Simulation summary

[r²SCAN] Ag2Au4Bi (Cmcm): shear modulus = 20 GPa, elastic modulus (E) = 56 GPa
[r²SCAN] GaRhCoMn (F-43m, cubic): shear modulus = 82 GPa, elastic modulus (E) = 213 GPa
[r²SCAN] BPON₂ (Cc, monoclinic): shear modulus = 151 GPa, elastic modulus (E) = 355 GPa
[r²SCAN] V₃Bi₂Cs₃O₁₂ (C2/c, monoclinic): shear modulus = 23 GPa, elastic modulus (E) = 57 GPa
[r²SCAN] GaPON2 (P21): shear modulus = 70 GPa, elastic modulus (E) = 166 GPa
[r²SCAN] Y2GaSiI2 (P3m1): shear modulus = 13 GPa, elastic modulus (E) = 34 GPa
[r²SCAN] W₂KSbO₈ (P1, triclinic): shear modulus = 18 GPa, elastic modulus (E) = 45 GPa
[r²SCAN] SnCuYSe₃ (R3m, rhombohedral): shear modulus = 24 GPa, elastic modulus (E) = 65 GPa
[r²SCAN] Sc₆GeSe₅ (C2/m, monoclinic): shear modulus = 51 GPa, elastic modulus (E) = 126 GPa
[r²SCAN] BiSrCs (P4/nmm, tetragonal): shear modulus = 7 GPa, elastic modulus (E) = 18 GPa
[r2SCAN+rVV10] NaBi3S5 (P-1): shear modulus = 24 GPa, elastic modulus (E) = 60 GPa
[r2SCAN+D4] HgO (P3₂21, trigonal): shear modulus = 15 GPa, elastic modulus (E) = 41 GPa
[r2SCAN+U] Cu₂Sr₆O₉ (P4/mnc, tetragonal): shear modulus = 40 GPa, elastic modulus (E) = 104 GPa
[r2SCAN+U] MnBa₂O₃ (C2/c, monoclinic): shear modulus = 36 GPa, elastic modulus (E) = 93 GPa
[r2SCAN+U] Ta₄Cu₂O₁₁ (R-3c, rhombohedral): shear modulus = 39 GPa, elastic modulus (E) = 109 GPa
[r²SCAN] Dy4MgRu (F-43m): shear modulus = 25 GPa, elastic modulus (E) = 65 GPa